[ωB97M(2)//PBE0-D3(BJ)] gas-phase reaction SiH2(NEt2)2 → Si(NEt2)2 + H2: ΔrH(298 K) = 137.7 kJ/mol
[CCSD(T)//PBE0-D3(BJ)] gas-phase reaction AlCp3 + H2O → AlCp2(OH) + CpH (remark: not checked against measurements): ΔrH(298 K) = -81.7 kJ/mol
[ωB97M-V//ωB97X-D3(BJ)] gas-phase reaction Al(CH3CH(CH3)O)(CH3)2 + SiCl(OSiH3)3 → Al(CH3)2Cl + Si(OSiH3)3(OCH(CH3)2), second reactant: a molecular model of a chloride; surface modeled: silica (remark: not checked against measurements): reaction enthalpy ΔHr (298 K) = -50.4 kJ/mol, Gibbs free energy change for the reaction at 100 °C and 1 bar = -39.6 kJ/mol, Gibbs free energy change for the reaction at 200 °C and 1 bar = -37.0 kJ/mol, Gibbs free energy change for the reaction at 300 °C and 1 bar = -34.6 kJ/mol, Gibbs free energy change for the reaction at 400 °C and 1 bar = -32.1 kJ/mol
[ωB97M(2)//PBE0-D3(BJ)] gas-phase reaction ZnF2 → ZnF + F: heat of reaction, ΔH, at 298 K = 497.4 kJ/mol
[PW6B95-D3(BJ)//ωB97X-D3(BJ)] the gas-phase abstraction Mo(PhEt)2 + OH → Mo(cyclo[C(CHCH3)CHCHCHCHCH])(PhEt) + H2O, PhEt: ethylbenzene (remark: the same calculation in ωB97M-V missed its lab check on transition metals' reaction enthalpies): reaction enthalpy ΔHr (298 K) = -129.1 kJ/mol
[r2SCAN-D4//ωB97X-D3(BJ)] addition reaction WOCl4 + HI → W(OH)Cl4I in the gas phase (remark: not checked against measurements): reaction enthalpy ΔHr (298 K) = 29.2 kJ/mol
[ωB97M(2)//PBE0-D3(BJ)] gas-phase reaction Sn(iPr)(NMe2)3 + NH3 → Sn(iPr)(NH2)(NMe2)2 + HNMe2 (remark: not checked against measurements): ΔrH(298 K) = 3.3 kJ/mol
[ωB97M-V//ωB97X-D3(BJ)] gas-phase silylation Ru(acac)2(CO)2 + Si2H6 → Ru(SiH3)(acac)(CO)2 + SiH3OC(CH3)(CHC(CH3)(O)), acac: acetylacetonate (remark: not checked against measurements): reaction enthalpy ΔHr (298 K) = -28.5 kJ/mol, Gibbs free energy change for the reaction at 100 °C and 1 bar = -42.1 kJ/mol, Gibbs free energy change for the reaction at 200 °C and 1 bar = -45.7 kJ/mol, Gibbs free energy change for the reaction at 300 °C and 1 bar = -49.3 kJ/mol, Gibbs free energy change for the reaction at 400 °C and 1 bar = -52.8 kJ/mol
[PBE0-D3(BJ)] gas-phase reaction Cu(NEtMe) → CuH + MeN=CHMe (remark: not checked against measurements): ΔrH(298 K) = 55.4 kJ/mol, entropy of reaction at 298 K and 1 bar = 140 J/(mol K)
[RPBE//PBE0-D3(BJ)] gas-phase reaction Al(dmap)Cl2 → Al(CH3NCH2CH(CH3)O)Cl2 + CH3, dmap: 1-dimethylamino-2-propoxide (remark: not checked against measurements): heat of reaction, ΔH, at 298 K = 252.4 kJ/mol
[PW6B95-D3(BJ)//ωB97X-D3(BJ)] gas-phase reaction NH3 + Si(CH3)(OSiH3)3 → CH4 + Si(NH2)(OSiH3)3, second reactant: a molecular model of a methyl; surface modeled: a low-k organosilicate (remark: not checked against measurements): reaction enthalpy ΔHr (298 K) = -61.5 kJ/mol
[PW6B95-D3(BJ)//ωB97X-D3(BJ)] vapor-phase ligand metathesis of CuCl with AlH(CH3)2 giving CuH and Al(CH3)2Cl (remark: not checked against measurements): reaction enthalpy ΔHr (298 K) = -53.3 kJ/mol
[PW6B95-D3(BJ)//ωB97X-D3(BJ)] protonolysis reaction Ni(CH2CHCH2)2(g) + CH3OH(g) → Ni(CH2CHCH2)(CH3O)(g) + CH3CHCH2(g) (remark: the same calculation in ωB97M-V missed its lab check on transition metals' reaction enthalpies): reaction enthalpy ΔHr (298 K) = 64.3 kJ/mol
[r2SCAN-D4//ωB97X-D3(BJ)] gas-phase reaction between ScBr3 and SiH2 yielding the insertion product Sc(SiH2Br)Br2 (remark: the same calculation in ωB97M-V missed its lab check on transition metals' reaction enthalpies; the bond is only partly broken in the product): reaction enthalpy ΔHr (298 K) = -187.4 kJ/mol
[ωB97M(2)//PBE0-D3(BJ)] the gas-phase reaction Pt(CH2CHCH2)2 → Pt + CH2CHCH2CH2CHCH2 (remark: not checked against measurements; spin-orbit coupling is treated only roughly; a ground state's spin is unsure): heat of reaction, ΔH, at 298 K = 386.4 kJ/mol
[ωB97M(2)//PBE0-D3(BJ)] gas-phase reaction HfCl3(NEtMe) → HfHCl3 + MeN=CHMe (remark: not checked against measurements): ΔrH(298 K) = 218.1 kJ/mol